DFT results

Q: What does r²SCAN give for monoclinic AlAsGaIn₂N₃ [Pm, #6]?
A: The ΔHf is -0.30 eV atom⁻¹.

Task: estimate the HSE result for tetragonal Ru₅Si₄Ti [P4/mmm, #123].
Answer: ΔHf -0.89 eV atom⁻¹

Q: What does LAK give for Cd3ZnS2Te2 [P3m1] (remark: doubtful: it includes the strain energy of another functional's geometry)?
A: The ΔHf is -0.74 eV atom⁻¹.

Q: What does LDA give for YRhCuSi2 [I-4m2]?
A: The ΔHf is -0.86 eV atom⁻¹.

Q: What does GGA-PBEsol give for TaPt2Cu [I4/mmm]?
A: The ΔHf is -0.59 eV atom⁻¹.

Q: What does LDA give for Pb4SSeTe2 [Pm] (remark: doubtful: it includes the strain energy of another functional's geometry)?
A: The ΔHf is -0.39 eV atom⁻¹.

Task: estimate the GGA-PBEsol result for cubic InPtRhSc [F-43m, #216].
Answer: ΔHf -0.85 eV atom⁻¹

Task: estimate the r2SCAN+D3(BJ)-ATM result for cubic cesium hexachlorogermanate (Cs₂GeCl₆) [Fm-3m, #225].
Answer: ΔHf -1.72 eV atom⁻¹
Measurements on it find a formation enthalpy of -1451 kJ/mol (single crystal, 298 K).

Task: estimate the r²SCAN result for hexagonal BaKSb [P6₃/mmc, #194].
Answer: ΔHf -0.88 eV atom⁻¹

Q: What does WC give for rhombohedral Cd₄HgSeTe₄ [R3m, #160]?
A: The ΔHf is -0.27 eV atom⁻¹.

Task: estimate the rev-vdW-DF2 result for Ge3S5Se [Cm] (remark: doubtful: it includes the strain energy of another functional's geometry).
Answer: ΔHf -0.28 eV atom⁻¹

Task: estimate the GGA-PBEsol result for Cu2CdGeTe2Se2 [C2].
Answer: ΔHf -0.21 eV atom⁻¹